First-principles data

HSE06 predicts that the Al-In pair (Al_Hf–In_Hf) in baddeleyite-type hafnium dioxide (charge -1, spin 1/2, about C1 symmetry, nucleus: Hf with 7 O at 2.03 to 2.28 Å, 3.68 Å from the atom with the most spin) (remark: this charge is never the stable one; the isotropic part lacks core polarization) has a principal ¹⁷⁷Hf hyperfine value (smallest in size) of -1.82 MHz, a principal ¹⁷⁷Hf hyperfine value (middle in size) of -4.50 MHz and a principal ¹⁷⁷Hf hyperfine value (largest in size) of -4.84 MHz.